{"compound": "brookite (TiO2)", "method": "r²SCAN+rVV10//rev-vdW-DF2", "remark": "not checked against measurements", "harmonic-phonon reaction free energy for formation from solid Ti and O2 gas (200 °C, 1 bar) [eV/atom]": -3.073, "harmonic-phonon reaction free energy for formation from solid Ti and O2 gas (300 °C, 1 bar) [eV/atom]": -3.011, "harmonic-phonon reaction free energy for formation from solid Ti and O2 gas (400 °C, 1 bar) [eV/atom]": -2.949}
{"compound": "beta-Nb3Br8", "method": "RPBE//rev-vdW-DF2", "remark": "not checked against measurements; open d shells are described poorly without a U", "harmonic-phonon reaction free energy for formation from solid Nb and Br2 gas (200 °C, 1 bar) [eV/atom]": -0.557, "harmonic-phonon reaction free energy for formation from solid Nb and Br2 gas (300 °C, 1 bar) [eV/atom]": -0.494, "harmonic-phonon reaction free energy for formation from solid Nb and Br2 gas (400 °C, 1 bar) [eV/atom]": -0.432}
{"compound": "VP2", "space_group": "C2/m, no. 12", "method": "RPBE//rev-vdW-DF2", "remark": "not checked against measurements", "harmonic Gibbs free energy of formation at 200 °C from solid V and black phosphorus [eV/atom]": -0.575, "harmonic Gibbs free energy of formation at 300 °C from solid V and black phosphorus [eV/atom]": -0.567, "harmonic Gibbs free energy of formation at 400 °C from solid V and black phosphorus [eV/atom]": -0.559}
{"compound": "orthorhombic PtF6", "space_group": "Pnma", "method": "RPBE//rev-vdW-DF2", "remark": "not checked against measurements; open d shells are described poorly without a U", "harmonic-phonon reaction free energy for formation from solid Pt and F2 gas (200 °C, 1 bar) [eV/atom]": -0.724, "harmonic-phonon reaction free energy for formation from solid Pt and F2 gas (300 °C, 1 bar) [eV/atom]": -0.661, "harmonic-phonon reaction free energy for formation from solid Pt and F2 gas (400 °C, 1 bar) [eV/atom]": -0.598}
{"compound": "ε-Cu15Si4", "method": "optB88-vdW//rev-vdW-DF2", "remark": "not checked against measurements", "harmonic ΔG of formation at 200 °C [eV/atom]": -0.029, "harmonic ΔG of formation at 300 °C [eV/atom]": -0.033, "harmonic ΔG of formation at 400 °C [eV/atom]": -0.036}
{"compound": "TiP-type HfP", "method": "rev-vdW-DF2", "remark": "not checked against measurements", "harmonic Gibbs free energy of formation at 200 °C from solid Hf and black phosphorus [eV/atom]": -1.307, "harmonic Gibbs free energy of formation at 300 °C from solid Hf and black phosphorus [eV/atom]": -1.302, "harmonic Gibbs free energy of formation at 400 °C from solid Hf and black phosphorus [eV/atom]": -1.296}
{"compound": "AlB2-type HfB2", "method": "rev-vdW-DF2", "remark": "not checked against measurements", "harmonic ΔG of formation at 200 °C [eV/atom]": -1.017, "harmonic ΔG of formation at 300 °C [eV/atom]": -1.013, "harmonic ΔG of formation at 400 °C [eV/atom]": -1.010}
{"compound": "khatyrkite (CuAl2)", "method": "rev-vdW-DF2", "remark": "not checked against measurements", "harmonic ΔG of formation at 200 °C [eV/atom]": -0.165, "harmonic ΔG of formation at 300 °C [eV/atom]": -0.164, "harmonic ΔG of formation at 400 °C [eV/atom]": -0.164}
{"compound": "D022 Al3Ti", "space_group": "I4/mmm", "method": "rev-vdW-DF2", "remark": "not checked against measurements", "harmonic ΔG of formation at 200 °C [eV/atom]": -0.372, "harmonic ΔG of formation at 300 °C [eV/atom]": -0.365, "harmonic ΔG of formation at 400 °C [eV/atom]": -0.359}
{"compound": "boron carbide (B13C2)", "method": "r²SCAN+rVV10//rev-vdW-DF2", "remark": "not checked against measurements", "harmonic ΔG of formation at 200 °C [eV/atom]": -0.103, "harmonic ΔG of formation at 300 °C [eV/atom]": -0.104, "harmonic ΔG of formation at 400 °C [eV/atom]": -0.105}
{"compound": "RuAl6", "space_group": "Cmcm", "method": "optB88-vdW//rev-vdW-DF2", "remark": "not checked against measurements; has imaginary modes", "harmonic ΔG of formation at 200 °C [eV/atom]": -0.326, "harmonic ΔG of formation at 300 °C [eV/atom]": -0.325, "harmonic ΔG of formation at 400 °C [eV/atom]": -0.323}
{"compound": "V2P", "space_group": "Pnma, no. 62", "method": "optB88-vdW//rev-vdW-DF2", "remark": "not checked against measurements", "harmonic Gibbs free energy of formation at 200 °C from solid V and black phosphorus [eV/atom]": -0.722, "harmonic Gibbs free energy of formation at 300 °C from solid V and black phosphorus [eV/atom]": -0.715, "harmonic Gibbs free energy of formation at 400 °C from solid V and black phosphorus [eV/atom]": -0.708}